1. Rh [Fm-3m], B step (close-packed, with a triangular microfacet) on the (111) surface, unreconstructed, one layer high, from the vicinal (553) surface with terraces 10.0 Å wide: LDA on rescaled PBEsol geometries (remark: such dipoles came out smaller than the few measured ones) dipole moment per step-edge period μ_step (positive for a work function decrease) 0.194 D